With r²SCAN+rVV10, we obtain for a single Co adatom on one layer of pseudomorphic Au on Ru(0001) (remark: this method missed its lab check on metal adatoms; the added element's arrangement is assumed) an adsorption energy relative to the free atom (negative = bound) of -2.820 eV.
With r²SCAN+rVV10, we obtain for an isolated Cu adatom on Cu(110) biaxially compressed by 1.5% (remark: this method missed its lab check on metal adatoms) an adsorption energy relative to the free atom (negative = bound) of -3.697 eV.
Calculations on a homoepitaxial W adatom on W(110) with r²SCAN+rVV10 (remark: this method missed its lab check on metal adatoms) yield an adsorption energy relative to the free atom (negative = bound) of -6.984 eV.